Relaxed structures from a DFT study of interstitial H near the interface of SiO2 on the polar faces of GaN

They can include metastable forms and reference structures, such as a clean host or a free molecule. Learned potentials proposed many of the starting structures, and made any amorphous part.

A periodic cell (Ga79H7N75O73Si33, charge +1), relaxed in r2SCAN:
267
Lattice="11.4786 0 0 -0.4415 11.4701 0 0.483 -0.349 25.1699" pbc="T T T"
N 2.289 8.849 0.439
N 8.45 7.203 0.504
N 4.581 11.114 0.598
N 9.369 4.183 0.698
N 6.239 4.883 0.748
N 3.213 5.735 0.713
N 0.107 6.481 0.714
N 5.401 8.013 0.681
N 1.872 0.46 0.849
N 0.996 3.468 0.848
N 10.695 9.563 0.825
N 7.707 10.355 0.838
N 10.3 1.19 0.906
N 7.183 1.925 0.898
N 4.096 2.724 0.97
Ga 10.24 7.735 1.25
Ga 4.062 9.347 1.214
Ga 3.704 0.882 1.346
Ga 8.004 5.435 1.266
Ga 1.869 7.06 1.264
Ga 7.187 8.548 1.319
Ga 1.012 10.089 1.32
Ga 6.744 0.113 1.382
Ga 8.962 2.432 1.435
Ga 2.748 3.998 1.433
Ga 11.109 4.739 1.359
Ga 4.986 6.205 1.369
Ga 0.549 1.704 1.501
Ga 5.867 3.186 1.524
Ga 9.439 10.89 1.49
N 1.88 7.039 3.248
N 10.232 7.77 3.242
N 4.074 9.311 3.218
N 6.733 0.115 3.345
N 3.66 0.885 3.331
N 11.127 4.718 3.319
N 8.041 5.49 3.258
N 4.969 6.251 3.312
N 7.172 8.531 3.276
N 1.001 10.064 3.282
N 0.562 1.673 3.423
N 8.932 2.432 3.39
N 5.85 3.186 3.44
N 2.747 3.972 3.368
N 9.397 10.84 3.415
Ga 3.199 5.764 3.942
Ga 0.099 6.517 3.898
Ga 8.487 7.255 3.933
Ga 5.397 8.043 3.917
Ga 2.33 8.808 3.922
Ga 10.719 9.534 3.941
Ga 1.893 0.372 3.959
Ga 10.266 1.163 4.022
Ga 7.171 1.894 4.007
Ga 4.065 2.674 3.997
Ga 0.98 3.47 3.992
Ga 9.355 4.234 3.961
Ga 6.297 4.991 3.978
Ga 7.616 10.308 3.966
Ga 4.525 11.073 3.955
N 1.871 0.369 5.918
N 7.15 1.9 5.949
N 0.975 3.452 5.927
N 9.347 4.23 5.916
N 6.282 4.987 5.93
N 3.209 5.748 5.892
N 0.102 6.509 5.875
N 8.482 7.263 5.902
N 5.406 8.034 5.897
N 2.328 8.812 5.889
N 10.719 9.543 5.899
N 7.612 10.308 5.927
N 4.523 11.076 5.927
N 10.258 1.148 5.974
N 4.056 2.681 5.953
Ga 3.629 0.882 6.545
Ga 8.912 2.439 6.538
Ga 11.123 4.718 6.524
Ga 1.883 7.019 6.491
Ga 10.246 7.775 6.531
Ga 9.387 10.803 6.546
Ga 6.735 0.113 6.564
Ga 0.566 1.662 6.551
Ga 5.837 3.201 6.555
Ga 2.729 3.981 6.55
Ga 8.03 5.496 6.588
Ga 4.962 6.254 6.567
Ga 7.168 8.534 6.568
Ga 4.091 9.293 6.559
Ga 0.989 10.064 6.553
N 1.905 7.016 8.423
N 6.741 0.112 8.531
N 3.615 0.885 8.508
N 0.569 1.653 8.513
N 8.887 2.433 8.473
N 5.822 3.204 8.513
N 2.695 3.989 8.5
N 11.114 4.693 8.473
N 4.965 6.244 8.54
N 10.237 7.776 8.493
N 7.177 8.54 8.544
N 4.103 9.288 8.547
N 0.982 10.066 8.536
N 9.4 10.787 8.509
N 8.007 5.49 8.559
Ga 10.235 1.153 9.009
Ga 0.135 6.497 8.988
Ga 7.134 1.918 9.141
Ga 4.028 2.714 9.061
Ga 9.345 4.202 9.124
Ga 2.301 8.768 9.107
Ga 4.52 11.107 9.097
Ga 1.863 0.374 9.179
Ga 0.951 3.441 9.174
Ga 6.244 4.96 9.242
Ga 3.189 5.75 9.176
Ga 8.487 7.261 9.199
Ga 5.444 7.996 9.191
Ga 10.717 9.52 9.196
Ga 7.642 10.32 9.189
N 10.195 1.161 10.891
N 0.202 6.497 10.855
N 3.965 2.74 10.963
N 7.088 1.907 11.104
N 9.327 4.186 11.069
N 3.198 5.741 11.111
N 2.334 8.77 11.058
N 4.489 11.12 11.098
N 1.87 0.381 11.237
N 0.878 3.409 11.208
N 8.485 7.247 11.186
N 5.465 8.021 11.225
N 7.697 10.349 11.165
N 6.196 4.927 11.267
N 10.766 9.465 11.267
Ga 4.094 9.294 11.413
Ga 3.669 1.007 11.615
Ga 8.888 2.398 11.65
Ga 11.08 4.819 11.593
Ga 6.734 0.122 11.739
Ga 0.396 1.563 11.687
Ga 10.327 7.566 11.664
Ga 9.511 10.89 11.682
Ga 5.7 3.093 11.752
Ga 2.688 3.977 11.805
Ga 7.996 5.426 11.787
Ga 1.863 6.979 11.77
Ga 7.246 8.58 11.905
Ga 1.079 10.017 11.866
Ga 4.892 6.24 11.95
O 10.634 6.03 13.048
O 10.948 0.336 13.187
O 4.953 2.064 13.255
H 2.71 3.906 13.331
H 1.656 7.001 13.286
O 8.899 2.005 13.425
O 5.973 11.067 13.466
O 8.189 5.31 13.582
O 1.687 9.911 13.603
O 7.39 8.866 13.724
O 4.791 6.389 13.781
H 4.31 10.734 14.128
Si 9.803 0.951 14.231
Si 9.621 5.577 14.247
Si 7.056 10.285 14.419
O 8.433 11.14 14.652
Si 5.015 2.492 14.833
O 6.096 3.708 14.897
O 3.2 8.1 14.946
Si 2.422 9.489 14.936
O 10.174 4.249 14.96
O 3.751 10.656 14.954
Si 3.955 6.656 15.129
O 2.822 5.492 15.328
O 9.674 6.833 15.274
O 3.56 2.926 15.38
O 10.552 1.677 15.466
O 1.01 3.462 15.686
O 5.524 1.259 15.78
O 6.19 10.266 15.821
Si 10.912 3.198 15.935
Si 2.506 4.025 15.95
O 7.412 5.895 16.053
Si 4.908 11.177 16.147
Si 6.827 4.368 16.187
O 1.637 9.739 16.293
Si 8.581 6.984 16.444
O 4.815 6.794 16.53
O 8.277 8.575 16.642
O 7.948 3.333 16.704
O 10.587 9.922 16.828
O 5.672 4.473 17.327
O 10.389 3.36 17.477
O 2.632 4.139 17.532
Si 0.569 9.662 17.513
Si 9.112 9.697 17.485
O 4.212 10.86 17.537
O 8.203 11.025 17.668
Si 5.306 5.966 17.867
O 9.164 6.522 17.878
Si 8.858 3.24 18.055
O 0.625 8.21 18.245
O 0.967 10.844 18.554
O 6.637 6.481 18.683
O 8.594 1.861 18.837
Si 2.775 4.905 18.931
O 4.088 5.865 18.913
Si 8.073 0.345 18.986
O 9.479 9.251 19.002
Si 4.916 -0.146 19.098
O 6.474 0.264 19.093
O 8.393 4.409 19.085
Si 8.171 6.018 19.064
O 1.488 5.845 19.206
O 4.053 1.197 19.344
Si 1.025 7.349 19.579
O 2.96 3.706 19.977
O 4.08 10.057 20.036
Si 1.242 -0.084 20.088
O 2.285 8.104 20.244
O 1.676 1.461 20.28
Si 3.158 2.151 20.328
O 8.196 11.103 20.329
Si 9.489 10.139 20.372
O 8.619 6.671 20.458
O 10.746 11.141 20.51
O 11.245 7.198 20.606
Si 2.904 9.409 20.974
O 1.75 10.538 21.075
Si 9.797 7.399 21.301
O 9.507 8.985 21.482
O 3.962 2.232 21.717
O 5.356 0.052 22.321
O 3.259 8.947 22.49
Si 4.836 1.479 22.83
O 9.683 6.767 22.814
O 5.737 8.953 23.394
O 4.925 4.47 23.5
O 11.06 4.585 23.535
O 1.133 7.632 23.49
O 6.049 2.232 23.604
O 9.771 2.225 23.61
O 8.365 4.422 23.627
O 2.328 5.029 23.553
O 6.976 6.559 23.643
O 1.116 1.182 23.723
O 7.783 -0.253 23.792
O 4.273 6.906 23.794
O 8.325 8.63 23.82
Si 2.286 8.694 23.79
Ga 5.596 10.692 23.771
O 9.908 10.65 23.821
Ga 0.764 5.887 23.925
Si 8.533 7.043 23.93
O 1.62 10.186 23.875
O 3.698 1.006 23.956
Si 9.789 3.764 24.042
Ga 6.606 4.008 23.971
Ga 10.849 0.892 24.102
Si 3.776 5.376 24.084
Si 5.735 7.553 24.078
Si 8.441 10.164 24.237
Si 2.3 0.266 24.259
H 7.634 1.546 25.042
H 1.489 3.064 24.994
H 11.124 9.338 24.978
H 4.666 2.404 25.125

A periodic cell (Ga79H7N75O73Si33, net moment 1 μB), relaxed in r2SCAN:
267
Lattice="11.4786 0 0 -0.4415 11.4701 0 0.483 -0.349 25.1699" pbc="T T T"
N 2.292 8.851 0.432
N 8.447 7.206 0.509
N 4.581 11.114 0.6
N 9.368 4.185 0.696
N 6.238 4.883 0.743
N 3.212 5.735 0.711
N 0.107 6.483 0.708
N 5.4 8.011 0.683
N 1.875 0.463 0.842
N 0.997 3.47 0.843
N 10.697 9.563 0.821
N 7.706 10.355 0.839
N 10.3 1.191 0.904
N 7.183 1.926 0.894
N 4.096 2.723 0.963
Ga 4.061 9.347 1.214
Ga 3.704 0.883 1.347
Ga 8.002 5.435 1.267
Ga 1.868 7.062 1.261
Ga 10.241 7.735 1.25
Ga 7.185 8.549 1.325
Ga 1.016 10.09 1.313
Ga 6.744 0.114 1.384
Ga 8.961 2.433 1.433
Ga 2.75 3.998 1.431
Ga 11.11 4.741 1.356
Ga 4.985 6.203 1.371
Ga 0.551 1.705 1.497
Ga 5.866 3.187 1.522
Ga 9.44 10.889 1.487
N 1.883 7.039 3.245
N 10.234 7.768 3.238
N 4.076 9.312 3.214
N 6.734 0.116 3.343
N 3.662 0.885 3.327
N 11.131 4.719 3.313
N 8.041 5.491 3.255
N 4.97 6.251 3.313
N 7.172 8.531 3.277
N 1.006 10.063 3.275
N 0.566 1.674 3.417
N 8.932 2.434 3.385
N 5.85 3.187 3.436
N 2.751 3.973 3.363
N 9.399 10.839 3.41
Ga 3.199 5.762 3.95
Ga 0.104 6.517 3.901
Ga 8.489 7.255 3.933
Ga 5.396 8.044 3.923
Ga 2.334 8.807 3.924
Ga 10.723 9.533 3.937
Ga 1.895 0.37 3.96
Ga 10.268 1.164 4.015
Ga 7.171 1.896 4.01
Ga 4.066 2.674 3.999
Ga 0.985 3.471 3.993
Ga 9.359 4.236 3.958
Ga 6.298 4.991 3.983
Ga 7.617 10.31 3.969
Ga 4.526 11.073 3.956
N 1.875 0.365 5.914
N 7.15 1.904 5.947
N 4.058 2.679 5.949
N 0.984 3.453 5.924
N 9.355 4.234 5.908
N 6.285 4.988 5.931
N 3.212 5.743 5.898
N 0.111 6.509 5.875
N 8.486 7.264 5.896
N 5.405 8.039 5.896
N 2.338 8.809 5.886
N 10.724 9.539 5.888
N 7.613 10.31 5.925
N 4.526 11.076 5.92
N 10.261 1.149 5.959
Ga 0.568 1.662 6.545
Ga 8.919 2.441 6.529
Ga 11.132 4.717 6.529
Ga 1.892 7.02 6.504
Ga 10.252 7.774 6.533
Ga 9.395 10.804 6.538
Ga 6.732 0.115 6.571
Ga 3.635 0.88 6.551
Ga 5.833 3.203 6.566
Ga 2.737 3.973 6.57
Ga 8.037 5.495 6.588
Ga 4.965 6.26 6.574
Ga 7.168 8.532 6.568
Ga 4.095 9.302 6.578
Ga 0.995 10.055 6.552
N 1.918 7.017 8.433
N 6.738 0.119 8.529
N 3.619 0.879 8.501
N 0.57 1.653 8.495
N 8.901 2.441 8.454
N 5.814 3.208 8.517
N 2.709 3.974 8.518
N 11.127 4.692 8.475
N 4.97 6.258 8.54
N 10.244 7.77 8.489
N 7.177 8.535 8.535
N 0.991 10.046 8.521
N 9.415 10.786 8.489
N 8.018 5.49 8.55
N 4.109 9.307 8.557
Ga 10.239 1.153 9.004
Ga 0.147 6.496 8.999
Ga 1.873 0.365 9.148
Ga 7.149 1.931 9.123
Ga 4.028 2.683 9.118
Ga 9.357 4.203 9.128
Ga 2.319 8.77 9.14
Ga 0.958 3.429 9.185
Ga 6.251 4.972 9.233
Ga 3.2 5.742 9.187
Ga 8.492 7.262 9.199
Ga 5.439 8.014 9.213
Ga 10.725 9.515 9.199
Ga 7.652 10.32 9.16
Ga 4.516 11.127 9.159
N 10.163 1.161 10.88
N 0.217 6.492 10.864
N 3.986 2.694 11.007
N 1.62 0.255 11.102
N 7.117 1.942 11.066
N 9.344 4.195 11.07
N 3.218 5.723 11.113
N 2.361 8.765 11.09
N 7.724 10.338 11.108
N 4.521 11.152 11.141
N 0.883 3.389 11.217
N 6.219 4.965 11.245
N 8.49 7.249 11.178
N 5.464 8.042 11.236
N 10.749 9.439 11.255
Ga 4.108 9.339 11.495
Ga 11.098 4.816 11.605
Ga 6.804 0.141 11.686
Ga 0.348 1.562 11.712
Ga 8.892 2.41 11.665
Ga 5.748 3.145 11.707
Ga 10.329 7.554 11.671
Ga 9.515 10.882 11.67
Ga 2.711 3.947 11.812
Ga 8.015 5.44 11.786
Ga 1.888 6.962 11.789
Ga 7.255 8.6 11.893
Ga 1.056 9.952 11.923
Ga 3.906 1.077 12.048
Ga 4.902 6.256 11.96
H 2.734 0.704 13.002
O 10.636 6.03 13.056
O 10.961 0.357 13.175
O 5.09 2.157 13.257
H 2.691 3.918 13.338
H 1.68 6.928 13.3
O 6.664 -0.153 13.438
O 8.953 2.031 13.44
O 8.197 5.313 13.58
O 7.425 8.949 13.683
O 1.498 9.77 13.665
O 4.828 6.365 13.788
Si 9.833 0.96 14.256
Si 9.62 5.589 14.261
Si 7.095 10.37 14.401
O 8.519 11.142 14.741
Si 5.056 2.493 14.864
O 3.219 8.099 14.899
Si 2.424 9.509 14.947
O 6.129 3.71 14.954
O 10.174 4.276 15.002
O 3.578 10.665 14.984
Si 3.969 6.681 15.121
O 3.581 2.956 15.341
O 2.834 5.514 15.321
O 9.661 6.856 15.274
O 10.603 1.702 15.47
O 1.028 3.501 15.698
O 6.135 10.26 15.716
O 5.484 1.227 15.762
Si 2.536 4.046 15.934
Si 10.935 3.219 15.954
Si 4.776 11.107 15.992
O 7.43 5.883 16.078
Si 6.849 4.359 16.241
O 1.57 9.565 16.307
O 4.827 6.783 16.537
Si 8.58 6.991 16.458
O 7.972 3.324 16.75
O 8.238 8.568 16.662
O 10.541 9.919 16.872
O 5.7 4.472 17.384
O 10.417 3.358 17.503
O 2.681 4.151 17.519
Si 0.533 9.613 17.518
Si 9.062 9.697 17.504
O 4.282 10.83 17.506
O 8.152 11.022 17.701
Si 5.317 5.975 17.882
O 9.177 6.527 17.889
Si 8.888 3.234 18.091
O 0.541 8.186 18.309
O 0.968 10.809 18.54
O 6.651 6.489 18.703
O 8.624 1.857 18.88
Si 2.793 4.903 18.926
O 4.1 5.872 18.935
Si 4.92 -0.152 19.037
Si 8.053 0.353 19.023
O 9.408 9.228 19.023
O 8.424 4.415 19.113
Si 8.186 6.023 19.076
O 6.462 0.308 19.169
O 1.497 5.83 19.209
O 4.029 1.183 19.286
Si 1.02 7.325 19.601
O 2.959 3.691 19.963
O 4.069 10.068 20.015
Si 1.239 -0.105 20.062
O 2.288 8.091 20.243
O 1.672 1.443 20.261
Si 3.158 2.128 20.286
Si 9.476 10.131 20.376
O 8.19 11.103 20.364
O 8.63 6.672 20.477
O 10.739 11.13 20.483
O 11.267 7.147 20.663
Si 2.904 9.411 20.95
O 1.734 10.523 21.07
Si 9.812 7.392 21.318
O 9.541 8.981 21.496
O 3.97 2.204 21.677
O 5.351 0.036 22.329
O 3.26 8.949 22.476
Si 4.834 1.472 22.809
O 9.687 6.765 22.836
O 5.736 8.952 23.402
O 4.92 4.465 23.499
O 11.061 4.579 23.535
O 1.134 7.637 23.49
O 6.047 2.23 23.583
O 9.768 2.223 23.612
O 8.362 4.415 23.624
O 2.324 5.033 23.553
O 6.976 6.558 23.647
O 1.113 1.184 23.722
O 7.781 -0.251 23.797
O 4.274 6.904 23.792
O 8.319 8.632 23.82
Si 2.291 8.699 23.774
O 9.905 10.65 23.825
Ga 5.594 10.691 23.777
O 3.693 1.021 23.943
Ga 0.759 5.892 23.917
Si 8.531 7.047 23.937
O 1.625 10.191 23.87
Si 9.786 3.763 24.04
Ga 6.603 4.001 23.964
Ga 10.848 0.891 24.1
Si 3.773 5.376 24.083
Si 5.734 7.551 24.081
Si 8.438 10.165 24.238
Si 2.302 0.271 24.25
H 7.634 1.545 25.038
H 1.49 3.066 24.989
H 11.126 9.335 24.974
H 4.662 2.399 25.118

A periodic cell (Ga79H7N75O73Si33, net moment 1 μB), relaxed in r2SCAN:
267
Lattice="11.4786 0 0 -0.4415 11.4701 0 0.483 -0.349 25.1699" pbc="T T T"
N 2.318 8.869 0.438
N 8.473 7.223 0.519
N 4.612 11.141 0.608
N 9.401 4.204 0.703
N 6.267 4.904 0.746
N 3.241 5.756 0.723
N 0.134 6.501 0.728
N 5.426 8.039 0.693
N 10.729 9.587 0.829
N 1.91 0.486 0.85
N 10.334 1.208 0.907
N 7.219 1.948 0.897
N 1.03 3.491 0.853
N 7.739 10.382 0.85
N 4.135 2.745 0.968
Ga 4.09 9.375 1.224
Ga 8.034 5.452 1.277
Ga 1.899 7.085 1.273
Ga 10.272 7.759 1.264
Ga 7.216 8.574 1.335
Ga 1.049 10.113 1.325
Ga 6.777 0.139 1.396
Ga 3.74 0.907 1.361
Ga 8.999 2.453 1.443
Ga 2.785 4.017 1.442
Ga 11.141 4.759 1.373
Ga 5.019 6.226 1.377
Ga 0.583 1.726 1.505
Ga 5.905 3.209 1.53
Ga 9.475 10.911 1.503
N 4.12 9.342 3.224
N 3.708 0.913 3.336
N 11.173 4.745 3.328
N 8.09 5.515 3.263
N 5.019 6.279 3.316
N 1.926 7.072 3.251
N 10.278 7.801 3.252
N 7.22 8.56 3.286
N 1.049 10.094 3.285
N 6.784 0.145 3.354
N 0.611 1.701 3.422
N 8.983 2.458 3.392
N 5.904 3.212 3.442
N 2.797 4.001 3.373
N 9.447 10.869 3.423
Ga 3.246 5.798 3.949
Ga 0.149 6.546 3.908
Ga 8.535 7.281 3.945
Ga 5.444 8.074 3.928
Ga 2.378 8.841 3.935
Ga 1.94 0.401 3.972
Ga 10.319 1.193 4.036
Ga 7.228 1.924 4.024
Ga 4.119 2.703 4.004
Ga 1.03 3.496 4.003
Ga 9.403 4.257 3.978
Ga 6.348 5.019 3.988
Ga 10.771 9.565 3.96
Ga 7.669 10.338 3.984
Ga 4.576 11.102 3.968
N 1.933 0.404 5.922
N 4.128 2.715 5.948
N 1.039 3.484 5.932
N 9.408 4.254 5.928
N 6.348 5.022 5.935
N 3.27 5.794 5.892
N 0.167 6.546 5.878
N 8.543 7.291 5.908
N 5.468 8.073 5.9
N 2.391 8.852 5.896
N 10.785 9.582 5.914
N 7.682 10.343 5.938
N 4.59 11.11 5.93
N 10.329 1.183 5.976
N 7.228 1.935 5.961
Ga 2.801 4.019 6.541
Ga 11.185 4.755 6.532
Ga 1.945 7.063 6.51
Ga 10.309 7.81 6.54
Ga 6.803 0.148 6.58
Ga 3.693 0.916 6.552
Ga 0.632 1.693 6.58
Ga 8.994 2.46 6.58
Ga 5.91 3.233 6.565
Ga 8.098 5.522 6.608
Ga 5.029 6.294 6.572
Ga 7.232 8.568 6.58
Ga 4.154 9.331 6.577
Ga 1.058 10.104 6.583
Ga 9.457 10.851 6.574
N 1.974 7.074 8.444
N 6.823 0.154 8.533
N 3.696 0.927 8.495
N 0.66 1.697 8.528
N 9 2.444 8.517
N 5.915 3.239 8.513
N 2.793 4.042 8.469
N 11.181 4.744 8.467
N 5.047 6.293 8.534
N 10.304 7.812 8.49
N 7.251 8.574 8.546
N 9.485 10.844 8.527
N 8.089 5.513 8.578
N 4.178 9.331 8.555
N 1.068 10.112 8.562
Ga 4.109 2.751 9.049
Ga 0.202 6.54 9.006
Ga 10.362 1.183 9.133
Ga 4.599 11.159 9.116
Ga 1.96 0.435 9.23
Ga 7.23 1.954 9.162
Ga 1.046 3.504 9.154
Ga 9.433 4.22 9.16
Ga 6.313 5 9.247
Ga 3.27 5.798 9.165
Ga 8.559 7.295 9.206
Ga 5.515 8.043 9.212
Ga 2.391 8.821 9.151
Ga 10.787 9.559 9.194
Ga 7.725 10.358 9.197
N 4.056 2.787 10.93
N 0.265 6.551 10.875
N 10.394 1.173 11.034
N 7.2 1.96 11.117
N 1.016 3.55 11.104
N 9.421 4.185 11.108
N 3.289 5.821 11.085
N 2.447 8.835 11.146
N 7.79 10.371 11.143
N 4.602 11.187 11.077
N 8.557 7.272 11.192
N 5.541 8.067 11.235
N 10.841 9.483 11.21
N 2.006 0.429 11.265
N 6.258 4.977 11.268
Ga 4.222 9.39 11.482
Ga 11.176 4.855 11.608
Ga 6.856 0.166 11.743
Ga 3.805 1.07 11.718
Ga 9.022 2.373 11.732
Ga 5.78 3.128 11.713
Ga 10.391 7.609 11.661
Ga 2.791 4.045 11.756
Ga 8.071 5.441 11.768
Ga 1.939 7.011 11.777
Ga 1.124 10.081 11.758
Ga 9.585 10.885 11.754
Ga 0.604 1.764 11.893
Ga 7.321 8.625 11.91
Ga 4.954 6.299 11.966
O 10.675 6.003 13.091
O 4.887 2 13.186
H 2.845 4.007 13.28
H 1.685 6.966 13.281
O 8.871 1.71 13.425
O 6.055 11.106 13.418
O 10.224 11.176 13.493
O 8.193 5.284 13.562
O 7.412 8.87 13.727
O 4.699 6.457 13.793
O 1.172 9.79 13.758
H 0.317 10.21 14.035
Si 9.624 5.513 14.246
Si 9.673 0.68 14.374
Si 6.919 10.234 14.463
Si 4.912 2.379 14.783
O 6.005 3.597 14.854
O 10.094 4.131 14.926
O 3.359 10.634 14.938
O 2.967 8.045 14.973
O 8.172 11.11 15.048
Si 3.824 6.644 15.132
Si 2.254 9.467 15.054
O 3.462 2.859 15.313
O 2.739 5.428 15.312
O 9.621 6.733 15.32
O 10.515 1.539 15.474
O 5.369 1.124 15.695
O 0.923 3.395 15.692
O 5.847 10.046 15.69
Si 10.828 3.076 15.906
Si 2.425 3.951 15.918
O 7.304 5.803 16.019
Si 4.594 11.03 15.959
Si 6.711 4.278 16.15
O 1.352 9.626 16.342
Si 8.471 6.881 16.434
O 4.673 6.761 16.548
O 8.107 8.455 16.642
O 7.821 3.247 16.695
O 10.352 9.896 16.865
O 5.537 4.409 17.267
O 10.271 3.252 17.444
O 2.573 4.052 17.504
Si 8.869 9.62 17.488
O 4.066 10.806 17.469
Si 0.319 9.614 17.572
O 7.889 10.882 17.711
Si 5.184 5.888 17.851
O 9.044 6.425 17.878
Si 8.744 3.136 18.032
O 0.406 8.169 18.307
O 0.75 10.811 18.582
O 6.523 6.367 18.683
O 8.472 1.754 18.812
Si 2.65 4.823 18.904
O 3.983 5.755 18.921
Si 4.722 -0.172 19.003
Si 7.854 0.275 19.008
O 9.277 9.188 19.007
O 6.261 0.286 19.148
O 8.292 4.303 19.077
O 1.364 5.784 19.13
Si 8.06 5.911 19.062
O 3.827 1.159 19.245
Si 0.902 7.27 19.572
O 2.743 3.632 19.975
O 3.878 10.057 19.985
Si 1.059 -0.165 20.135
O 2.195 7.996 20.211
Si 3.019 2.083 20.316
O 1.554 1.354 20.399
Si 9.3 10.082 20.371
O 7.996 11.031 20.351
O 8.526 6.562 20.459
O 10.547 11.101 20.531
O 11.154 7.105 20.633
Si 2.764 9.333 20.929
O 1.524 10.365 21.076
Si 9.693 7.327 21.288
O 9.372 8.909 21.463
O 3.945 2.185 21.636
O 5.337 0.04 22.331
O 3.214 8.894 22.43
Si 4.832 1.49 22.785
O 9.633 6.741 22.817
O 5.718 8.977 23.408
O 6.059 2.253 23.532
O 4.93 4.482 23.508
O 11.072 4.609 23.537
O 1.112 7.667 23.528
O 9.801 2.239 23.617
O 8.376 4.417 23.636
O 2.339 5.06 23.566
O 1.134 1.19 23.726
O 6.974 6.573 23.662
O 7.802 -0.239 23.796
O 4.283 6.925 23.807
O 8.321 8.644 23.849
Si 2.3 8.704 23.781
Ga 5.611 10.721 23.78
O 9.925 10.657 23.818
O 3.707 1.077 23.946
Ga 0.773 5.911 23.939
O 1.693 10.218 23.87
Si 9.808 3.778 24.049
Ga 6.615 4.012 23.965
Si 8.528 7.057 23.955
Ga 10.87 0.899 24.106
Si 3.79 5.396 24.098
Si 5.741 7.578 24.093
Si 8.459 10.181 24.25
Si 2.334 0.298 24.263
H 7.678 1.564 25.04
H 1.522 3.092 24.999
H 11.155 9.354 24.982
H 4.691 2.415 25.122
